Calculated properties

Formula; Symmetry; Method; Remark; net spin moment [μ_B/atom]
B2 TiCo; Pm-3m; HSE03; doubtful; 0.47